According to r2SCAN with HSE06's shift, glassy Hf0.48Y0.2Al0.17La0.15O1.74 (remark: a learned potential made the glass) has a theoretical Tauc gap of 5.54 eV and a RI at 633 nm of 2.013.

At the r2SCAN with HSE06's shift level, melt-quenched amorphous HfO2–MgO (76 mol% HfO2, 24 mol% MgO) (remark: a learned potential made the glass) shows a theoretical Tauc gap of 5.64 eV and a RI at 633 nm of 2.016.

According to r2SCAN with HSE06's shift, glassy Lu0.5La0.39Al0.11O1.5 (remark: a learned potential made the glass) has a theoretical Tauc gap of 5.02 eV and a RI at 633 nm of 2.004.

According to r2SCAN with HSE06's shift, glassy Si0.8B0.2OxNy (N/(N+O) = 0.6) (remark: a learned potential made the glass) has a theoretical Tauc gap of 4.64 eV and a RI at 633 nm of 1.793.

According to r2SCAN with HSE06's shift, amorphous As29Ge22Sb10Te39 (remark: a learned potential made the glass; this method failed a lab check: Tauc gap, between like materials) has a theoretical Tauc gap of 0.551 eV.

At the r2SCAN with HSE06's shift level, glassy Ge15S21Se64 (remark: a learned potential made the glass; this method failed a lab check: Tauc gap, between like materials) shows a theoretical Tauc gap of 1.91 eV.

At the r2SCAN with HSE06's shift level, amorphous Ta53La21Si18Ti8 oxide (remark: a learned potential made the glass) shows a theoretical Tauc gap of 4.64 eV and a RI at 633 nm of 1.989.

According to r2SCAN with HSE06's shift, glassy Zr0.63Hf0.37O2 (remark: a learned potential made the glass) has a theoretical Tauc gap of 5.08 eV and a RI at 633 nm of 2.169.

According to r2SCAN with HSE06's shift, glassy Ge31Se48Te21 (remark: a learned potential made the glass; this method failed a lab check: Tauc gap, between like materials) has a theoretical Tauc gap of 1.12 eV.

According to r2SCAN with HSE06's shift, glassy HfOxNy (N/(N+O) = 0.49) (remark: a learned potential made the glass) has a theoretical Tauc gap of 3.26 eV and a RI at 633 nm of 2.487.

According to r2SCAN with HSE06's shift, glassy Ge29Si22Te49 (remark: a learned potential made the glass; this method failed a lab check: Tauc gap, between like materials) has a theoretical Tauc gap of 0.706 eV.

At the r2SCAN with HSE06's shift level, glassy Al0.39B0.32Si0.29OxNy (N/(N+O) = 0.49) (remark: a learned potential made the glass) shows a theoretical Tauc gap of 4.98 eV and a RI at 633 nm of 1.822.

At the r2SCAN with HSE06's shift level, amorphous Sb38In5Se57 (remark: a learned potential made the glass; this method failed a lab check: Tauc gap, between like materials) shows a theoretical Tauc gap of 1.22 eV.

At the r2SCAN with HSE06's shift level, glassy In0.56Sn0.3W0.14O1.86 (remark: a learned potential made the glass) shows a theoretical Tauc gap of 2.94 eV and a RI at 633 nm of 2.060.

According to r2SCAN with HSE06's shift, amorphous Ge44As18Se38 (remark: a learned potential made the glass; this method failed a lab check: Tauc gap, between like materials) has a theoretical Tauc gap of 0.671 eV.

At the r2SCAN with HSE06's shift level, glassy La0.33Ti0.31Si0.19Hf0.17O1.835 (remark: a learned potential made the glass) shows a theoretical Tauc gap of 4.52 eV and a RI at 633 nm of 2.057.

According to r2SCAN with HSE06's shift, glassy Si0.8Na0.2O1.7 (remark: a learned potential made the glass) has a theoretical Tauc gap of 6.71 eV and a RI at 633 nm of 1.490.

At the r2SCAN with HSE06's shift level, amorphous Zn46Sn23Si17W14 oxide (remark: a learned potential made the glass) shows a theoretical Tauc gap of 3.58 eV and a RI at 633 nm of 1.922.

At the r2SCAN with HSE06's shift level, glassy Ta0.72Hf0.2Ti0.08O2.36 (remark: a learned potential made the glass) shows a theoretical Tauc gap of 4.66 eV and a RI at 633 nm of 2.086.

According to r2SCAN with HSE06's shift, glassy Ga14Ge29Se40Te17 (remark: a learned potential made the glass; this method failed a lab check: Tauc gap, between like materials) has a theoretical Tauc gap of 1.06 eV.

According to r2SCAN with HSE06's shift, amorphous Si60Al20B20 oxynitride with 60% N (remark: a learned potential made the glass) has a theoretical Tauc gap of 5.17 eV and a RI at 633 nm of 1.818.

According to r2SCAN with HSE06's shift, amorphous Hf62Si20Al18 oxide (remark: a learned potential made the glass) has a theoretical Tauc gap of 5.68 eV and a RI at 633 nm of 1.916.

At the r2SCAN with HSE06's shift level, glassy Ge20S22Sb20Te38 (remark: a learned potential made the glass; this method failed a lab check: Tauc gap, between like materials) shows a theoretical Tauc gap of 0.825 eV.

At the r2SCAN with HSE06's shift level, glassy Ge0.64Zr0.21Zn0.09Bi0.06O1.88 (remark: a learned potential made the glass) shows a theoretical Tauc gap of 4.69 eV and a RI at 633 nm of 1.849.

According to r2SCAN with HSE06's shift, glassy Si0.66Al0.22Ca0.12O1.77 (remark: a learned potential made the glass) has a theoretical Tauc gap of 6.94 eV and a RI at 633 nm of 1.514.

At the r2SCAN with HSE06's shift level, glassy La0.66Hf0.34O1.67 (remark: a learned potential made the glass) shows a theoretical Tauc gap of 5.24 eV and a RI at 633 nm of 2.067.

According to r2SCAN with HSE06's shift, glassy As21Ge40Te39 (remark: a learned potential made the glass; this method failed a lab check: Tauc gap, between like materials) has a theoretical Tauc gap of 0.407 eV.

At the r2SCAN with HSE06's shift level, melt-quenched amorphous (SiO2)0.542(Al2O3)0.194(P2O5)0.194(BaO)0.069 (remark: a learned potential made the glass) shows a theoretical Tauc gap of 7.16 eV and a RI at 633 nm of 1.500.

According to r2SCAN with HSE06's shift, glassy Ta0.58Zn0.31Ti0.11O1.98 (remark: a learned potential made the glass) has a theoretical Tauc gap of 4.55 eV and a RI at 633 nm of 2.131.

According to r2SCAN with HSE06's shift, glassy La0.47Ti0.3Hf0.15Lu0.08O1.725 (remark: a learned potential made the glass) has a theoretical Tauc gap of 4.40 eV and a RI at 633 nm of 2.128.

According to r2SCAN with HSE06's shift, amorphous Hf59Nb20Ti11Al10 oxide (remark: a learned potential made the glass) has a theoretical Tauc gap of 4.24 eV and a RI at 633 nm of 2.110.

According to r2SCAN with HSE06's shift, glassy Si0.89Ca0.11O1.89 (remark: a learned potential made the glass) has a theoretical Tauc gap of 7.15 eV and a RI at 633 nm of 1.513.